Computed values

gaseous SrF, name: strontium monofluoride by ωB97M-V//ωB97X-D3(BJ) => Sr 5s share of the orbital emptied by vertical ionization 87 %, share of the orbital emptied by vertical ionization that lies outside the free atoms' occupied shells 12 %, root-mean-square radius of the orbital emptied by vertical ionization 2.4 Å